r²SCAN+rVV10 gives the band of the O-H stretch of hydrogen-bonded OH bonded to Si (one mode per cell) at the reacting site after the step O-MoCl3(OH)* + H2O → O-MoCl2(OH)2* + HCl (earlier: MoCl5 binds at O-H and loses Cl as HCl, then H2O replaces the grafted group's Cl with OH, releasing HCl) on low-cristobalite SiO$_{2}$(101) (single-silanol coverage: 4.9 nm⁻²) (simulation cell of 1.6 nm²) (remark: not checked against measurements; the product may have lower forms) an infrared intensity (per cell, field normal to the surface) of 170 km/mol. PBEsol predicts that the band of the bend of SiH bonded to three Si (2 modes per cell) at the reacting site before the step Si-H* + HfCl4 → Si-HfCl3* + HCl on Si(100)-(2×1):H with one H bonded to each Si of every dimer (simulation cell of 1.2 nm²) (remark: not checked against measurements) has an infrared intensity (per cell, field normal to the surface) of 0.1 km/mol.